Computed values

At the PBE0-D3(BJ) level, gaseous [AlH2Br]2 shows a magnitude of the dipole moment of 1.37 D, an energy of the highest occupied molecular orbital of -8.48 eV, a theoretical frontier orbital energy gap of 7.37 eV, a zero-point vibrational correction of 84.1 kJ mol⁻¹, a standard molar entropy S°_m(298 K) of 379 J/(mol K) and a wavenumber of the strongest IR-active mode in the harmonic approximation of 1621 cm^-1.
At the PBE0-D3(BJ) level, gaseous TeBr2 shows a magnitude of the dipole moment of 1.34 D, an energy of the highest occupied molecular orbital of -6.53 eV, a theoretical frontier orbital energy gap of 3.63 eV, a zero-point vibrational correction of 3.7 kJ mol⁻¹, a standard molar entropy S°_m(298 K) of 325 J/(mol K) and a wavenumber of the strongest IR-active mode in the harmonic approximation of 263 cm^-1.
At the ωB97X-D3(BJ) level, gaseous RuH2(CO)4 shows a permanent electric dipole moment (μ) of 1.04 D.
According to rev-vdW-DF2, gaseous Al2Cu2(OtBu)8 (from the crystal with space group P-1, 1 formula unit per primitive cell) (remark: the crystal's bond lengths may be wrong, to judge by measurements) has a net dipole moment of 0.00 D, an average Al–O bond length of 1.774 Å, an average Cu–O bond length of 1.883 Å and a mean Cu-Cu bond length of 2.612 Å.
At the ωB97M-V without VV10//ωB97X-D3(BJ) level, gaseous BBr2I (name: dibromoiodoborane) shows a magnitude of the dipole moment of 0.09 D.
According to PBE0-D3(BJ), gaseous CCl has a magnitude of the dipole moment of 1.50 D, an energy of the highest occupied molecular orbital of -6.40 eV, a theoretical frontier orbital energy gap of 3.06 eV, a zero-point vibrational correction of 5.3 kJ mol⁻¹, a standard molar entropy S°_m(298 K) of 224 J/(mol K) and a wavenumber of the strongest IR-active mode in the harmonic approximation of 887 cm^-1.
At the ωB97M-V without VV10//ωB97X-D3(BJ) level, gaseous GaEtCl (name: chloro(ethyl)gallium) shows a magnitude of the dipole moment of 2.87 D.
At the rev-vdW-DF2 level, gaseous Co(acac)(tfac)2 (from the crystal with space group P212121, 4 formula units per primitive cell) shows a net dipole moment of 0.70 D and an average Co–O bond length of 1.883 Å.
At the PBE0-D3(BJ) level, gaseous SeMe(NHMe) shows a magnitude of the dipole moment of 2.09 D, an energy of the highest occupied molecular orbital of -6.21 eV, a theoretical frontier orbital energy gap of 5.94 eV, a zero-point vibrational correction of 240.8 kJ mol⁻¹, a standard molar entropy S°_m(298 K) of 337 J/(mol K) and a wavenumber of the strongest IR-active mode in the harmonic approximation of 559 cm^-1.
According to ωB97M-V without VV10//ωB97X-D3(BJ), gaseous InCl2(NMe2) (name: dichloro(dimethylamido)indium) has a magnitude of the dipole moment of 2.77 D.
At the scalar-relativistic r2SCAN level, the isolated neutral Cd–Hf diatomic system (lowest electronic state found, positive if the Hf end is positive) shows a μ at 0.4 Å separation of -0.45 D, a μ at 0.45 Å separation of 0.58 D, a μ at 0.5 Å separation of 1.79 D, a μ at 0.6 Å separation of -0.42 D, a μ at 0.7 Å separation of 4.61 D and a μ at 0.8 Å separation of 4.24 D.
At the PBE0-D3(BJ) level, gaseous In(dmamp)3 (dmamp: 1-dimethylamino-2-methyl-2-propoxo) shows a magnitude of the dipole moment of 3.10 D, an energy of the highest occupied molecular orbital of -6.16 eV, a theoretical frontier orbital energy gap of 5.86 eV, a zero-point vibrational correction of 1579.2 kJ mol⁻¹, a standard molar entropy S°_m(298 K) of 797 J/(mol K) and a wavenumber of the strongest IR-active mode in the harmonic approximation of 2999 cm^-1.
At the PBE0-D3(BJ) level, gaseous AlMe2(StBu) shows a magnitude of the dipole moment of 1.72 D, an energy of the highest occupied molecular orbital of -6.83 eV, a theoretical frontier orbital energy gap of 6.38 eV, a zero-point vibrational correction of 512.3 kJ mol⁻¹, a standard molar entropy S°_m(298 K) of 469 J/(mol K) and a wavenumber of the strongest IR-active mode in the harmonic approximation of 744 cm^-1.
According to ωB97M-V without VV10//ωB97X-D3(BJ), gaseous SnH(NMe2) (name: (dimethylamido)hydridotin) has a magnitude of the dipole moment of 0.86 D.
According to rev-vdW-DF2, gaseous HfCl4 (from the crystal with space group P2/c, 2 formula units per primitive cell) has a net dipole moment of 0.00 D and a minimum harmonic wave number of 100 cm^-1.
According to PBE0-D3(BJ), gaseous V(vinyl)4 has a magnitude of the dipole moment of 0.02 D, an energy of the highest occupied molecular orbital of -6.53 eV, a theoretical frontier orbital energy gap of 3.80 eV, a zero-point vibrational correction of 430.4 kJ mol⁻¹, a standard molar entropy S°_m(298 K) of 490 J/(mol K) and a wavenumber of the strongest IR-active mode in the harmonic approximation of 570 cm^-1.
At the scalar-relativistic r2SCAN level, an isolated pair of neutral H and Ca atoms (lowest electronic state found, positive if the Ca end is positive) shows a μ at 1.2 Å separation of 1.09 D, a μ at 1.3 Å separation of 1.11 D, a μ at 1.4 Å separation of 1.19 D and a μ at 1.5 Å separation of 1.35 D.
According to scalar-relativistic r2SCAN, the isolated neutral Cu–Kr diatomic system (lowest electronic state found, positive if the Kr end is positive) has a μ at 1.2 Å separation of 2.32 D, a μ at 1.3 Å separation of 2.48 D, a μ at 1.4 Å separation of 2.66 D, a μ at 1.5 Å separation of 2.83 D, a μ at 1.6 Å separation of 2.97 D and a μ at 1.8 Å separation of 3.11 D.
At the ωB97M-V without VV10//ωB97X-D3(BJ) level, gaseous Ni(NH2) (name: amidonickel) shows a magnitude of the dipole moment of 2.28 D.
At the rev-vdW-DF2 level, gaseous Hf(C8H14NO2)2(OtBu)2 (C8H14NO2 has SMILES CC1(C)COC(C(C)(C)[O-])=N1) (from the crystal with space group P21/c, 4 formula units per primitive cell) shows a net dipole moment of 4.72 D, an average Hf–O bond length of 2.005 Å and an average Hf–N bond length of 2.384 Å.
According to scalar-relativistic r2SCAN, the isolated neutral P–Br diatomic system (lowest electronic state found, positive if the Br end is positive) has a μ at 0.2 Å separation of 1.95 D, a μ at 0.25 Å separation of -1.63 D, a μ at 0.3 Å separation of -2.43 D, a μ at 0.35 Å separation of -0.39 D, a μ at 0.4 Å separation of -0.28 D and a μ at 0.45 Å separation of -0.24 D.
At the scalar-relativistic r2SCAN level, the isolated neutral Ar–Nb diatomic system (lowest electronic state found, positive if the Nb end is positive) shows a μ at 0.6 Å separation of 0.10 D, a μ at 0.7 Å separation of 2.76 D, a μ at 0.8 Å separation of 1.03 D, a μ at 0.9 Å separation of 1.92 D, a μ at 1 Å separation of 0.89 D and a μ at 1.1 Å separation of 0.14 D.
At the scalar-relativistic r2SCAN level, the isolated neutral Na–Hf diatomic system (lowest electronic state found, positive if the Hf end is positive) shows a μ at 0.6 Å separation of -2.56 D, a μ at 0.7 Å separation of -0.12 D, a μ at 0.8 Å separation of -0.22 D, a μ at 0.9 Å separation of -0.39 D, a μ at 1 Å separation of -0.42 D and a μ at 1.1 Å separation of -0.47 D.
At the PBE0-D3(BJ) level, gaseous [VI4]2 (remark: a ground state's spin is unsure) shows a magnitude of the dipole moment of 0.00 D, an energy of the highest occupied molecular orbital of -7.15 eV, a theoretical frontier orbital energy gap of 2.53 eV, a zero-point vibrational correction of 17.7 kJ mol⁻¹, a standard molar entropy S°_m(298 K) of 667 J/(mol K) and a wavenumber of the strongest IR-active mode in the harmonic approximation of 320 cm^-1.
At the ωB97X-D3(BJ) level, gaseous MoOCl2 shows a permanent electric dipole moment (μ) of 0.26 D.
According to PBE0-D3(BJ), gaseous VMeCl3 has a magnitude of the dipole moment of 1.66 D, an energy of the highest occupied molecular orbital of -7.68 eV, a theoretical frontier orbital energy gap of 3.61 eV, a zero-point vibrational correction of 102.6 kJ mol⁻¹, a standard molar entropy S°_m(298 K) of 384 J/(mol K) and a wavenumber of the strongest IR-active mode in the harmonic approximation of 455 cm^-1.
At the scalar-relativistic r2SCAN level, an isolated pair of neutral Sc and Lu atoms (lowest electronic state found, positive if the Lu end is positive) shows a μ at 1.3 Å separation of -0.53 D, a μ at 1.4 Å separation of -0.59 D, a μ at 1.5 Å separation of -0.61 D, a μ at 1.6 Å separation of -0.66 D, a μ at 1.8 Å separation of -2.80 D and a μ at 2 Å separation of -2.78 D.
At the scalar-relativistic r2SCAN level, the isolated neutral Y–Mo diatomic system (lowest electronic state found, positive if the Mo end is positive) shows a μ at 2.2 Å separation of -1.91 D.
According to PBE0-D3(BJ), gaseous RhCl(cod) (cod: 1,5-cyclooctadiene) has a magnitude of the dipole moment of 5.31 D, an energy of the highest occupied molecular orbital of -6.53 eV, a theoretical frontier orbital energy gap of 4.46 eV, a zero-point vibrational correction of 484.4 kJ mol⁻¹, a standard molar entropy S°_m(298 K) of 411 J/(mol K) and a wavenumber of the strongest IR-active mode in the harmonic approximation of 3026 cm^-1.
According to PBE0-D3(BJ), gaseous Si(OMe)3(hfac) (hfac: hexafluoroacetylacetonato) has a magnitude of the dipole moment of 2.11 D, an energy of the highest occupied molecular orbital of -8.20 eV, a theoretical frontier orbital energy gap of 5.56 eV, a zero-point vibrational correction of 517.9 kJ mol⁻¹, a standard molar entropy S°_m(298 K) of 673 J/(mol K) and a wavenumber of the strongest IR-active mode in the harmonic approximation of 1240 cm^-1.
According to ωB97X-D3(BJ), gaseous SiH(CH3)2(OCH3) has a permanent electric dipole moment (μ) of 0.95 D.
According to ωB97M-V without VV10//ωB97X-D3(BJ), gaseous AlMe(PH3) (name: methyl(phosphine)aluminium) has a magnitude of the dipole moment of 2.31 D.